Calculated properties

Within r2SCAN ΔSCF on r2SCAN+rVV10 geometries, an In atom (in CH4InO; bonded to O and C, and to 2 O of the surface) of the adsorbed product of the step O-InMe2* + H2O → O-InMe(OH)* + CH4 (earlier: InMe3 binds at O-H and loses Me as CH4) on hydroxylated rutile SnO2(110) with surface densities of 4.7 terminal and 4.7 bridging OH per nm² (at a coverage of 0.78/nm²) (remark: its lab check passed, but had no case like this; its calibration, in a metal, may not carry over; the product may have lower forms) is found to have an In 3d5/2 core-level binding energy (CLBE, from the surface's pre-adsorption vacuum level, aligned to one measured peak) of 450.64 eV.

Within PBEsol ΔSCF on r2SCAN+rVV10 geometries, an In atom (in C2H6In; bonded to 2 C, and to 2 N of the surface) of the adsorbed product of the step N-H* + InMe3 → N-InMe2* + CH4 on (111) face of TiN with NH filling all positions of the missing next nitrogen layer (at a coverage of 1.08/nm²) (remark: its lab check passed, but had no case like this; an idealized termination; its calibration, in a metal, may not carry over; the product may have lower forms; the hole is probably overscreened in this small cell) is found to have an In 3d5/2 binding energy (referenced to the Fermi level, calibrated to one measured line) of 444.61 eV.

A surface In atom (bonded to 5 O; 1.5 Å below the adsorbate-free surface's top heavy atom) beside the adsorbed product of the step O-H* + GaMe3 → O-GaMe2* + CH4 on surface-hydroxylated bixbyite-structured In2O3(111) bearing 3.4 bridge-bonded OH per nm² (at a coverage of 0.56/nm²) was studied in HSE06 ΔSCF on r2SCAN+rVV10 geometries (remark: its lab check passed, but had no case like this; its calibration, in a metal, may not carry over; the product may have lower forms), where its In 3d5/2 core-level binding energy (CLBE, from the surface's pre-adsorption vacuum level, aligned to one measured peak) equals 448.81 eV.

Within PBEsol ΔSCF on r2SCAN+rVV10 geometries, an In atom (bonded to 3 Cl, and to O of the surface) of intact adsorbed InCl3 on α-cristobalite SiO2(101) with 2.4 OSiMe3 and 2.4 OH per nm² (coverage 0.61 per nm²) (remark: its lab check passed, but had no case like this; one of several forms of this termination; its calibration, in a metal, may not carry over) is found to have an In 3d5/2 core-level binding energy (CLBE, from the surface's pre-adsorption vacuum level, aligned to one measured peak) of 450.91 eV.